Computed values

| Crystal | System | Functional | Remark | Harmonic wavenumber [cm-1] |
|---|---|---|---|---|
| amorphous SiO2 with 4.1 OH per nm² | band of the O-H stretch of hydrogen-bonded OH bonded to Si (the lower in wavenumber of 2 such; one mode per cell) at the reacting site before the step O-H* + O-MoCl4* → (O)2MoCl3* + HCl (earlier: MoCl5 binds at O-H and loses Cl as HCl), 1.5 nm² cell | DFT (PBEsol) | such values missed their lab check in r2SCAN+rVV10; one small patch, and a learned potential made the glass | 3339 |